First-principles data

Within GGA-PBEsol, a neutral O vacancy in LaOI in P4/nmm (24-atom cell) is found to have a mean outward shift of the defect site's first shell of neighbours of 0.069 Å and a largest shift of a host atom of 0.070 Å.
Within GGA-PBEsol, Cu2 O1 in Pn3̄m, no. 224 is found to have a calculated band gap of 0.59 eV. When it is measured, the band gap is 2.1 eV (direct).
Co2ZrSi2 in I4/mmm was studied in SCAN, where its density of states within about 0.4 eV of the Fermi level equals 0.457 states/eV per atom.
O substituting for N (site 2 of 2) in beta-Si3N4 in P63/m (1 in 16) was studied in SevenNet-0 (machine-learned potential), where its substitution energy equals -0.96 eV.